{"compound": "Ti2AsTe", "space_group": "P-6m2", "method": "r2SCAN", "bulk modulus [GPa]": 85}
{"compound": "ScPt4", "space_group": "P4/m", "method": "r2SCAN", "bulk modulus [GPa]": 228}
{"compound": "CsThIr4Si4", "space_group": "P4/mmm", "method": "r2SCAN+rVV10", "bulk modulus [GPa]": 83}
{"compound": "CuMo2N3", "space_group": "P-6m2", "method": "r2SCAN", "bulk modulus [GPa]": 283}
{"compound": "NaGeSiN3", "space_group": "Cc", "method": "r2SCAN+rVV10", "bulk modulus [GPa]": 168}
{"compound": "Ni3Be", "space_group": "I4/mmm", "method": "r2SCAN", "bulk modulus [GPa]": 206}
{"compound": "NdCoSi", "space_group": "P213", "method": "r2SCAN+rVV10", "bulk modulus [GPa]": 112}
{"compound": "Li20Al4H7F25", "space_group": "Cm", "method": "r2SCAN", "bulk modulus [GPa]": 46}
{"compound": "Mg2In12Sn10PTe23", "space_group": "Imm2", "method": "r2SCAN+rVV10", "bulk modulus [GPa]": 47}
{"compound": "MgHfB4", "space_group": "P6/mmm", "method": "r2SCAN", "bulk modulus [GPa]": 189}
{"compound": "DyNi4As2", "space_group": "P42/mnm", "method": "r2SCAN", "bulk modulus [GPa]": 162}
{"compound": "Sr6Yb2As2Te5", "space_group": "R-3m", "method": "r2SCAN+rVV10", "bulk modulus [GPa]": 39}
{"compound": "Hg2Mo3I5Br3", "space_group": "P-1", "method": "r2SCAN+rVV10", "bulk modulus [GPa]": 16}
{"compound": "CaGa2SiO6", "space_group": "P-1", "method": "r2SCAN", "bulk modulus [GPa]": 119}
{"compound": "γ′-V2O5", "space_group": "Pnma", "lab value": "V2O5 (Pmmn): bulk modulus = 50 GPa", "method": "r2SCAN+U", "bulk modulus [GPa]": 30}
{"compound": "Ca2AuC6", "space_group": "P-3m1", "method": "r2SCAN", "bulk modulus [GPa]": 110}
{"compound": "Ni3Ga2Al", "space_group": "P-3m1", "method": "r2SCAN", "bulk modulus [GPa]": 177}
{"compound": "Nb20Co3Pt6Al", "space_group": "Pm", "method": "r2SCAN", "bulk modulus [GPa]": 210}
{"compound": "Ti2Si", "space_group": "Pnma", "method": "r2SCAN", "bulk modulus [GPa]": 136}
{"compound": "KSc24Te27", "space_group": "C2/m", "method": "r2SCAN+rVV10", "bulk modulus [GPa]": 61}
{"compound": "Cs3Y6Sb2AsTe6", "space_group": "P-31m", "method": "r2SCAN+rVV10", "bulk modulus [GPa]": 40}
{"compound": "LiAgHgGeSe4", "space_group": "I-4", "method": "r2SCAN+rVV10", "bulk modulus [GPa]": 45}
{"compound": "Pt2In3", "space_group": "P-3m1", "method": "r2SCAN", "bulk modulus [GPa]": 124}
{"compound": "CrVO4", "space_group": "Imma", "lab value": "CrVO4 (CrVO4-type, Cmcm): bulk modulus = 63 GPa", "method": "r2SCAN+U", "bulk modulus [GPa]": 150}
{"compound": "ZnSc2Ga2O7", "space_group": "P63mc", "method": "r2SCAN", "bulk modulus [GPa]": 193}
{"compound": "Rb2WO4", "space_group": "C2/m", "method": "r2SCAN", "bulk modulus [GPa]": 29}
{"compound": "Nd2Pd2Pb", "space_group": "P4/mbm", "method": "r2SCAN", "bulk modulus [GPa]": 83}
{"compound": "BaMgSn", "space_group": "P4/nmm", "method": "r2SCAN", "bulk modulus [GPa]": 33}
{"compound": "Gd3Y5O12", "space_group": "P1", "method": "r2SCAN", "bulk modulus [GPa]": 146}
{"compound": "Pd2IrSbTe2", "space_group": "Pnma", "method": "PBEsol", "bulk modulus [GPa]": 127}
{"compound": "K2V3O8", "space_group": "P4bm", "method": "r2SCAN+U", "bulk modulus [GPa]": 42}
{"compound": "ScAu2", "space_group": "I4/mmm", "method": "r2SCAN", "bulk modulus [GPa]": 132}